Task: estimate the MACE-MPA-0 (machine-learned potential) result for tetragonal Ta8Ru3Zn (space group P4/mmm) (using the Zr8Ru3Zn cell parameters).
Answer: incompressibility 19 GPa

Task: estimate the HSE06+D3 result for rhombohedral As2O3 (space group R3m) (ε_[1-100] = -2%, uniaxial).
Answer: theoretical min. direct gap 4.688 eV, directionally averaged hole effective mass (harmonic mean) 1.234 m_0, E_strain 3.114 meV per atom and axial stress under uniaxial loading (tensile positive) -2.588 GPa
In the lab, unstrained As2O3 (monoclinic, P21/c) shows a band gap of 4.0 eV.

Q: What does HSE06@PBE give for monoclinic B5P3As2 (space group C2)?
A: The theoretical band gap Eg is 1.88 eV.

Task: estimate the r²SCAN+SOC result for hexagonal KBaMo6S6 (space group P-6).
Answer: cell volume per atom 20.9 Å³ per atom

Q: What does PET-OMAD-S (machine-learned potential) give for Ta9Nb2 (space group C2/m)?
A: The formation enthalpy is 0.00 eV/atom.

Task: estimate the PET-OMat-S+D3(BJ) (machine-learned potential) result for cubic Rb2PdH6 (space group Fm-3m).
Answer: cell volume per atom 16.6 Å³ per atom

Q: What does DFT (LDA) give for triclinic Sn2HfGe3Se12 (space group P1) (remark: doubtful: it includes the strain energy of another functional's geometry)?
A: The formation enthalpy is -0.28 eV/atom.

Task: estimate the DFT-r2SCAN result for orthorhombic Cu3AsS4 (space group Pmm2).
Answer: mass per unit volume 4.462 g cm⁻³ and average distance from each atom to its closest neighbor 2.255 Å
As measured, Cu3AsS4 (enargite, Pmn21) has a density of 4.45 g/cm³ (specific gravity).

Q: What does DFT-PBEsol give for monoclinic CoRhAs2 (space group P2_1/m) (remark: without LO-TO splitting)?
A: The highest-frequency Γ mode without LO–TO splitting is 293 1/cm.

Q: What does DFT-r2SCAN give for Heusler CrNi2Al?
A: The mass per unit volume is 6.765 g cm⁻³, the average distance from each atom to its closest neighbor is 2.502 Å, the a is 5.777 Å and the ⟨dNN⟩ (Cr site, 8-fold coordination) is 2.502 Å.

Q: What does DFT-HSE06 give for monoclinic BaZrO3 (space group P2_1/m)?
A: The ⟨dNN⟩ (Zr site, 5-fold coordination) is 2.046 Å.

Q: What does DFT-r2SCAN give for hexagonal YAgPb (space group P6_3/mmc)?
A: The cell volume per atom is 24.8 Å³ per atom.